Computed values

H–Si(100)(2×1) with one Si–H bond per dimer atom, C atom (in C7H9Mn; bonded to 3 C and Mn) of the adsorbed product of the step Si-H* + Mn(EtCp)2 → Si-Mn(EtCp)* + EtCpH, θ = 0.85 nm⁻²; PBEsol ΔSCF on r2SCAN+rVV10 geometries (remark: not checked against measurements; the free molecule's spin state is unsure; the product may have lower forms); C 1s BE shift from C with 4 bonded H neighbors in CH4 vapor: -1.17 eV
bare C54-TiSi2(001), C atom (bonded to H and 2 C, and to Ti of the surface; one of 3 alike) of intact adsorbed Pt(MeCp)Me3, coverage 0.64 per nm²; RPBE ΔSCF on r2SCAN+rVV10 geometries (remark: not checked against measurements; the thin slab distorts; the surface is metastable, as it has a lower form; partly dissociated, with a bond stretched by over 18%; at best metastable, as a reacted form is lower); core-level C 1s binding-energy shift (relative to C bonded to H, 2 C and Pt in gaseous Pt(MeCp)Me3, a mean over 3 such atoms, after adding the adsorbate-free surface's work function): -2.04 eV
Si0.5Ge0.5(100) with Si–OH and Ge–H on every dimer, alternating sides along the dimer row, C atom (in C2H5; bonded to 2 H and C, and to Si of the surface) of reacted ZnEt2 (split into C2H5Zn (on Ge and O) and C2H5 (on Si)), θ = 0.82 nm⁻²; r2SCAN ΔSCF on r2SCAN+rVV10 geometries (remark: not checked against measurements; one random arrangement of the alloy; other products may be lower); C 1s binding energy shift referenced to C bonded to 2 H, C and Zn in gaseous diethylzinc: -1.03 eV; initial-state C 1s CLS relative to C bonded to 2 H, C and Zn in gas-phase DEZn: 0.68 eV; final-state (screening) part of the C 1s shift (relative to C bonded to 2 H, C and Zn in gaseous ZnEt2): -1.71 eV
dried amorphous SiO2, with strained, exposed Si and 1.4 free OH per nm², C atom (in C4H10N; bonded to 2 H, N and C; one of 2 alike) of reacted SiH2(NEt2)2 (split into C4H12NSi (on O) and C4H10N (on Si)), coverage 0.69 per nm²; r2SCAN ΔSCF on r2SCAN+rVV10 geometries (remark: not checked against measurements; one small patch, and a learned potential made the glass; the surface is metastable, as it has a lower form; other products may be lower); C 1s XPS binding-energy shift from gaseous BDEAS C bonded to 2 H, N and C: 0.05 eV